Calculations on an Au interstitial in monoclinic hafnium oxide (net spin 1 μB at charge +2 and 0 μB at charge +1) with DD-r²SCAN (remark: one charge is never the lowest (negative U); such values missed their lab check) yield a vertical PL energy, conduction band electron captured by the defect at q = +2 of 2.21 eV and a vertical absorption energy for exciting an electron from the defect at charge +1 to the conduction band of 5.84 eV.